Calculated properties

MgCu2Cd in Fm-3m
functional: r2SCAN meta-GGA
E_f: 0.0 eV/atom

BeMn4Se2Te3 in #8
functional: DFT (PBEsol)
remark: not the ground state
density of states within about 0.2 eV of the Fermi energy: 0.412 states/eV per atom
spin polarization near the Fermi level: -63.29 %
maximum atom-resolved spin moment: 4.354 μ_B